{"formula": "hexagonal Te₁₂Th₇", "sg": "No. 174", "case": "neutral nitrogen interstitial (Nᵢ), 38-atom cell, Te-rich", "xc": "HSE", "remark": "doubtful: it includes the strain energy of another functional's geometry", "formation enthalpy [eV]": -2.63}
{"formula": "TaW2Mo", "sg": "F-43m", "xc": "r2SCAN+SOC", "E_f [eV/atom]": -0.11}
{"formula": "SnSi3", "sg": "Cm", "xc": "HSE", "atomic volume [Å^3/atom]": 25.3}
{"formula": "monoclinic Ag₂GaInSe₂Te₂ (100)", "sg": "No. 5", "case": "15.6 Å film", "xc": "SOGGA", "remark": "doubtful: it includes the strain energy of another functional's geometry", "surface energy [J/m^2]": 0.53}
{"formula": "monoclinic C₆NbTi₅ (010)", "sg": "No. 12", "case": "9.2 Å film", "xc": "HSE", "workfunction [eV]": 3.63}
{"formula": "orthorhombic Ge₃MoNi₂ (010)", "sg": "No. 26", "case": "8.8 Å film", "xc": "HSE", "workfunction [eV]": 4.13}
{"formula": "trigonal Ba₅O₁₄V₅", "sg": "No. 164", "xc": "HSE", "remark": "doubtful", "largest local spin magnetic moment μ_spin [Bohr magnetons]": 2.241}
{"formula": "CsCl-type CaPd (110)", "case": "9.8 Å film", "xc": "r²SCAN", "surface energy [J/m^2]": 0.79}
{"formula": "MgNi2Sb", "sg": "Fm-3m", "case": "(110) surface, 4.3 Å film", "xc": "DFT-LDA", "workfunction [eV]": 3.84}
{"formula": "tetragonal As₂GaPd₇", "sg": "No. 139", "case": "neutral palladium interstitial (Pdᵢ), 30-atom cell, from the pure elements", "xc": "GGA-PBEsol", "remark": "doubtful: a reported test of magnetic order or of stability may not show what is said of it", "formation enthalpy [eV]": 0.13}
{"formula": "Co5Pd", "sg": "P4/mmm", "case": "(110) surface, 5.4 Å film", "xc": "SevenNet-l3i5 (machine-learned potential)", "surface energy [J/m^2]": 2.35}
{"formula": "rhombohedral Li₂NaRh₃S₆", "sg": "No. 148", "xc": "GGA-PBEsol", "mh* (harmonic average over directions) [m₀]": 1.247, "Hill shear modulus [GPa]": 37.53, "modulus of elasticity (Hill average) [GPa]": 96.34, "ω_max(Γ) of the simulation cell [cm-1]": 360.1, "ΔE_mix vs. P-3m1 LiRhS₂ and P-3m1 NaRhS₂ [meV per atom]": 16.58, "ν (Hill average)": 0.283}
{"formula": "monoclinic CdMg₂Te₃", "sg": "No. 9", "case": "bismuth at the tellurium position (BiTe) (site 1 of 3), 1 in 18", "xc": "mBEEF", "total spin magnetic moment of the cell [Bohr magnetons]": 0.999, "largest local spin magnetic moment μ_spin [Bohr magnetons]": 0.306}
{"formula": "tetragonal CrIr₂Rh (100)", "sg": "No. 139", "case": "3.8 Å film", "xc": "r²SCAN", "remark": "doubtful", "magnetic moment per atom [Bohr magnetons per atom]": 0.06}
{"formula": "tetragonal CdHg₅Mg₂S₈", "sg": "No. 121", "xc": "rev-vdW-DF2", "remark": "doubtful: it includes the strain energy of another functional's geometry", "E_f [eV/atom]": -0.58}
{"formula": "tetragonal Ni₈Ti", "sg": "No. 139", "xc": "GGA-PBEsol", "single-crystal elastic constant C13 [GPa]": 185.6, "single-crystal elastic constant C33 [GPa]": 300.1, "single-crystal elastic constant C44 [GPa]": 139.5, "largest local spin magnetic moment μ_spin [Bohr magnetons]": 0.314, "ν (Hill average)": 0.308, "longitudinal wave speed cL in a polycrystal [km/s]": 6.320}